1. InGaZnO₄ (amorphous, low density, 5.24 g/cm³), O atom (bonded to 3 In and 1 Ga; 3.10 Å from the defect) at an O vacancy (charge +2; the missing O was bonded to 2 Ga and 1 Zn; nearest metals Zn at 2.3 Å, Ga at 2.5 Å, Ga at 2.7 Å, In at 3.3 Å and Ga at 3.8 Å): HSE06 on r2SCAN geometries (remark: such values missed their lab check; a learned potential made the glass; includes a lasting rearrangement of the glass) quadrupole coupling C_Q of ¹⁷O 3.67 MHz
2. I substituting for one Ru atom at a depth of 4.3 Å in Al-terminated RuAl(100): BEEF-vdW on rescaled rev-vdW-DF2 geometries (remark: the same calculation in rev-vdW-DF2 missed its lab check on pure metals) substitution energy (I taken from gaseous HI minus ½ H2, Ru returned to solid Ru) 4.06 eV
3. amorphous phase of In-Ga-Zn-O with 1:3:2 cation stoichiometry, O atom (neighbours Ga at 1.91 Å (which has 3 O), Ga at 2.00 Å (5 O), Zn at 2.05 Å (4 O), Zn at 2.17 Å (4 O); 3.16 Å from the defect) at an O vacancy (charge +1; the missing O was bonded to 1 In, 1 Ga and 2 Zn; nearest metals Ga at 1.6 Å, Zn at 1.9 Å, Zn at 2.3 Å, In at 2.7 Å and Ga at 3.5 Å): HSE06 on r2SCAN geometries (remark: a learned potential made the glass; this form is never the stable one in HSE06) net s spin on the atom (in its PAW sphere) 0.005 electrons, net p spin on the atom (in its PAW sphere) 0.049 electrons
4. B interstitial at the Σ9 [11̄0](114) symmetrical tilt boundary in bcc W, one B atom per 0.21 nm² of boundary, pulled along its normal at 0 K with the lateral lattice held, 34-site bicrystal 4.5 Å across at its narrowest with boundaries 13 Å apart, strain counted from the clean bicrystal's length, tension positive: r²SCAN (remark: not fully relaxed) normal stress (at 19.5% strain) 31.1 GPa, normal stress (at 21% strain) 28.7 GPa
5. intermetallic Li₂AuSn (space group F4̄3m): r2SCAN + Boltzmann transport with electron-phonon scattering (remark: this method missed its lab check) phonon-limited resistivity at 295 K 10.1 μΩ cm, electron mean free path at 295 K, as ρλ over the phonon-limited resistivity 11.8 nm
6. freestanding (010)-oriented monoclinic Hf₀.₅Zr₀.₅O₂ (P21/c) thin film with a thickness of 6 cation layers, Hf and Zr in alternate planes, at -1.5% biaxial strain, bare: HSE06 on r2SCAN+rVV10 geometries (remark: not checked against measurements; the k-mesh can miss a band edge) ionisation energy (face with the higher vacuum level) 9.14 eV, ionisation energy (face with the lower vacuum level) 9.11 eV, electron affinity (face with the higher vacuum level) 3.87 eV, electron affinity (face with the lower vacuum level) 3.84 eV, calculated band gap (counting any surface states) 5.3 eV
7. the aqueous cleavage of the Ge-H bond of Ge(SiH3)2F-H (a cluster model of SiGe) by OH⁻, 3 further explicit waters, etchant at 1 mol/L, associative path: ωB97M-V/SMD//B3LYP-D4 (remark: this method missed its lab check; ωB97M-V's barriers for Ge and SiGe are far above those from measured etch rates) Gibbs energy barrier at 25 °C (largest rise from the reactants or any minimum reached first) 103.7 kJ/mol, log10 of the Eyring rate per bond in s⁻¹ (25 °C, 1 mol/L of etchant) -5.4, log10 of the second-order Eyring rate constant per bond in L mol⁻¹ s⁻¹ (25 °C, dilute limit) -3.5
8. HfO2 (space group Pca21), Lu on Hf's site, net spin 2 μB at charge +1 and 1 μB at charge 0: DD-r2SCAN (remark: the same atoms are lower as another defect) mass-weighted displacement ΔQ between the charge states (+1/0) 3.40 amu^½ Å, largest displacement of an atom between the charge states (+1/0) 0.15 Å
9. corundum (Al₂O₃), aluminum-site phosphorus, neutral, 1e20 defects/cm³: HSE06 (partly with r2SCAN force constants) + T-matrix and Boltzmann transport (remark: the same calculation in r2SCAN missed its lab check) mean phonon-defect scattering rate from the force-constant change alone (2 THz) 0.56 ns⁻¹, mean phonon-defect scattering rate from the force-constant change alone (3 THz) 3.3 ns⁻¹, mean phonon-defect scattering rate from the force-constant change alone (4 THz) 14 ns⁻¹, mean phonon-defect scattering rate from the force-constant change alone (6 THz) 160 ns⁻¹, mean phonon-defect scattering rate from the force-constant change alone (8 THz) 160 ns⁻¹, mean phonon-defect scattering rate from the force-constant change alone (12 THz) 150 ns⁻¹
10. non-crystalline In-Ga oxide of metal composition In:Ga = 2:1, H atom (neighbours In at 1.91 Å (which has 4 O), In at 1.93 Å (6 O); nearest O at 2.54 and 2.57 Å) at interstitial H (charge -1; as H on metal; nearest metals In at 1.9 Å, In at 1.9 Å, Ga at 2.5 Å, Ga at 2.6 Å and In at 3.2 Å): LAK on r2SCAN geometries (remark: such values missed their lab check, which had only other elements; a learned potential made the glass; usually not the lowest form at this charge; includes a lasting rearrangement of the glass) quadrupole coupling C_Q of ²H 0.036 MHz, field-gradient asymmetry η 0.75
11. •SiO_3 dangling-bond defect in the near-interface region of a nitrided SiO₂/Si(110) stack, 6.1 Å into the amorphous SiO2 from interface 1, total charge 0, reaction: Si• + H2 → Si-H + H: HISS (remark: one path at one site in one model; the same calculation in HSE06 missed its lab check) energy of the initial state relative to the neutral dangling bond alone and H2 in the gas 0.02 eV, energy of the transition state relative to the neutral dangling bond alone and H2 in the gas 0.48 eV, energy of the final state relative to the neutral dangling bond alone and H2 in the gas 0.27 eV, reaction energy from separated reactants to separated products 0.24 eV
12. Ge(110) with a monolayer of H (one on each outermost Ge atom), etch step (*Ge)(*GeH)GeF2 + HF(g) → (*Ge)GeF3 + *GeH2 (HF breaking the Ge-Ge chain bond; once the site has reacted with 1 HF), 1.36 nm² cell: rev-vdW-DF2//r2SCAN+rVV10 (remark: not checked against measurements) adsorption energy before reaction (negative if bound) -0.34 eV, reaction energy (from the separated reactants to the product) 0.15 eV
13. SiMe3(NMe2) adsorbed on dried amorphous SiO2, with strained, exposed Si and 1.4 free OH per nm², coverage 0.69 per nm², intact: ωB97M-V//r2SCAN+rVV10 (remark: the same calculation in r2SCAN+rVV10 missed its lab check; one small patch, and a learned potential made the glass; the surface is metastable, as it has a lower form) adsorption energy (negative if bound) -1.93 eV
14. reaction Co(Me-amd)2(g) + 2 SiH4(g) → CoSi2(s) + 2 CH3NC(CH3)NCH2(g) + 5 H2(g), Me-amd: N,N'-dimethylacetamidinate: optB88-vdW//rev-vdW-DF2 (remark: this method missed its lab check, putting depositions too far uphill) electronic reaction energy 0.22 eV, reaction free energy with each gas at 1 bar (200 °C) -2.36 eV, reaction free energy with each gas at 1 bar (300 °C) -2.80 eV, reaction free energy with each gas at 1 bar (400 °C) -3.26 eV
15. dissociation of cyclo[CH₂CH₂CH₂CHCHCH]* into chd* and H* on the Cu(111) surface, chd: 1,3-cyclohexadiene: optB88-vdW//rev-vdW-DF2 (remark: the same calculation in rev-vdW-DF2 missed its lab check) activation barrier from the adsorbed reactant 0.92 eV
16. antipolar orthorhombic (Pbca) Hf0.5Zr0.5O2 with Gd on 6.25% of the cation sites and compensating vacancies on 1.56% of the O sites, stress-free, one quasi-random Hf15Zr15Gd2O63 cell: r2SCAN+rVV10 volume per cation site 33.71 Å³
17. non-crystalline In-Zn oxide of metal composition In:Zn = 1:3, Zn atom (bonded to 4 O; 3.26 Å from the defect) at interstitial H (charge -1; as H on metal; nearest metals Zn at 1.7 Å, Zn at 1.7 Å, Zn at 2.9 Å, In at 2.9 Å and Zn at 3.1 Å): LAK on r2SCAN geometries (remark: such values missed their lab check; a learned potential made the glass; usually not the lowest form at this charge) quadrupole coupling C_Q of ⁶⁷Zn -13.4 MHz
18. a-In-Ga-Zn-O (In:Ga:Zn = 2:1:1) containing an O_i defect, at a site where it rests at charge 0 as a peroxide ion, with O bonded to In at 2.25 Å, In at 2.34 Å, and O bonded to In at 2.23 Å, In at 2.29 Å, In at 2.30 Å: HSE06 (relaxed in HSE06) (remark: a learned potential made the glass; not checked against measurements, and a related check on crystals missed; the RPA puts such levels lower in energy; one site in one model) transition level below conduction band (0/-2) 0.74 eV
19. gas-phase dissociative electron attachment e⁻ + SnCl3(OEt) → SnCl3⁻ + OEt: ωB97M-V//ωB97X-D3(BJ) (remark: not checked against measurements; a structure keeps a stray imaginary mode) thermochemical threshold energy at 0 K -1.06 eV
20. non-crystalline In-Zn oxide of metal composition In:Zn = 2:1, Zn atom (neighbours O at 1.98, 2.04, 2.06, 2.10 and 2.14 Å; nearest metal Zn at 2.85 Å; 2.65 Å from the defect) at interstitial H (charge +1; as a hydroxyl; nearest metals In at 2.6 Å, In at 2.6 Å, Zn at 2.7 Å, Zn at 2.8 Å and Zn at 3.0 Å): LAK ΔSCF on r2SCAN geometries (remark: not checked against measurements; a learned potential made the glass; includes a lasting rearrangement of the glass; without the cell's charged background, about 0.2 eV higher per unit of positive charge) core-level Zn 2p binding-energy shift (relative to its element's mean in the defect-free film) -0.04 eV
21. gaseous TaCl5(NCMe), name: (acetonitrile)pentachlorotantalum: binary-encounter-Bethe (BEB) theory on Hartree-Fock orbitals with an ωB97M-V threshold (remark: not checked against measurements; its ionization threshold is unsure; Hartree-Fock's electronic state may differ from DFT's) total electron-impact ionization cross section at 100 eV 24.0 Å², total electron-impact ionization cross section at 200 eV 18.9 Å², total electron-impact ionization cross section at 500 eV 11.0 Å², total electron-impact ionization cross section at 1000 eV 6.64 Å²
22. the aqueous cleavage of the Si-Si bond of SiH-Si at a corner of a ten-atom cage cut from silicon and capped with H, as on a (111) face (a cluster model of silicon) by F⁻, 3 further explicit waters, etchant at 1 mol/L, associative path: LC-ωPBE-D3(BJ)/SMD//B3LYP-D4 (remark: this method missed its lab check) Gibbs energy of the product complex relative to the separated reactants (25 °C) 17.2 kJ/mol
23. gas-phase reaction Si(CH3)3(NHSi(CH3)3) + SiH3OH → Si(CH3)3(OSiH3) + Si(CH3)3(NH2), second reactant: a molecular model of a lone silanol, in its smallest model; surface modeled: silica: PW6B95-D3(BJ)//ωB97X-D3(BJ) (remark: not checked against measurements) reaction enthalpy at 298 K -52.6 kJ/mol
24. H occupying an interstitial site at the coincidence-site-lattice (CSL) interface of tetragonal MoSi₂(110) and WC-structured TaN(0001) with Ta termination, most stable site, one solute atom per 0.71 nm², matched at 4:9 surface cells, rotated by 0.1°, TaN strained by 2.8% and 2.5%: r²SCAN (remark: an idealized interface, with no sites tried inside the TaN) shortest H-Ta distance from the solute 1.84 Å, shortest H-Si distance from the solute 2.30 Å, shortest H-N distance from the solute 2.49 Å, Bader charge of the H solute -0.60 e, Voronoi volume of the H solute 9.5 Å³
25. V_O + N near the interface of a-HfO₂ on a-InGa₃Zn₂O₈, 0.1 Å into the amorphous HfO2 from interface 2: r²SCAN (remark: one site in one model; a metastable level in HSE06; the glass itself may hold the carrier; includes a wider rearrangement of the stack; the same calculation in HSE06 missed its lab check) transition level above valence band of amorphous InGa3Zn2O8 (+3/+2) 1.14 eV, transition level above valence band of amorphous InGa3Zn2O8 (+2/+1) 1.03 eV
26. inward diffusion of N at the Si-terminated MnP-type RhSi(011) surface, axes b < a < c, 1.3 N atoms/nm², from its most stable site up to 2.15 Å deep to that 2.15 to 4.3 Å deep: BEEF-vdW + harmonic transition-state theory on rescaled rev-vdW-DF2 geometries and vibrations (remark: not checked against measurements; a whole plane shifted sideways, so it may depend on the slab's size) log10 of the rate constant in s⁻¹ (200 °C) -3.4, log10 of the rate constant in s⁻¹ (300 °C) -0.5, log10 of the rate constant in s⁻¹ (400 °C) 1.5
27. amorphous phase of In-Ga-Zn-O with 1:2:1 cation stoichiometry, hydroxyl's O at interstitial H (charge +1): HSE06 ΔSCF on r2SCAN geometries (remark: a learned potential made the glass; some sites include a lasting rearrangement of the glass) scatter (1σ) of the core-level O 1s binding-energy shift (over 15 sites) 0.47 eV
28. transition state for the protolysis reaction TiF₄ + (CH₃)₃CNH₂ → Ti((CH₃)₃CNH)F₃ + HF in the gas phase, singlet path: ωB97X-D3(BJ) Ti-F distance (breaking bond) 2.41 Å, Ti-F Mayer bond order (breaking bond) 0.30, H-N distance (breaking bond) 1.55 Å, H-N Mayer bond order (breaking bond) 0.18, Ti-N distance (forming bond) 1.94 Å, Ti-N Mayer bond order (forming bond) 0.93
29. copper–niobium neutral-atom pair in isolation, lowest electronic state found, relative to the separate atoms: scalar-relativistic LDA (remark: not checked against measurements) interaction energy (2.2 Å apart) -2.611 eV
30. wurtzite AlN with Y on 25% of the cation sites, with the dopants filling whole columns along c, stress-free, Al36Y12N48 cell: DFT-LDA longitudinal sound speed along c at open circuit 8.75 km/s
31. amorphous In-Zn oxide (In:Zn = 1:1), Zn atom (bonded to 4 O; 3.00 Å from the defect) at an O vacancy holding two H (charge +2; as one H on metal and a hydroxyl; the missing O was bonded to 4 In; nearest metals In at 1.9 Å, In at 2.2 Å, In at 2.3 Å, In at 2.3 Å and Zn at 3.5 Å): HSE06 on r2SCAN geometries (remark: such values missed their lab check; a learned potential made the glass) quadrupole coupling C_Q of ⁶⁷Zn 34.3 MHz
32. rock-salt MgO with 2 Be for Mg in 16 formula units, one quasi-random cell, (001) film at -1% biaxial strain, space group P1, pseudocubic axes a ≤ b, single domain at 0 K and fixed strain: r2SCAN+rVV10 with PBEsol's Born charges and ε∞ (remark: not checked against measurements; r2SCAN+rVV10 misses the rise in permittivity seen in real (Be,Mg)O films) permittivity between fields of ±1 MV/cm (normal to the film) 10.2, polarization induced by 1 MV/cm (normal to the film, in the stiffer sense) 0.81 μC/cm², energy density stored at 1 MV/cm (normal to the film, in the stiffer sense) 0.41 J/cm³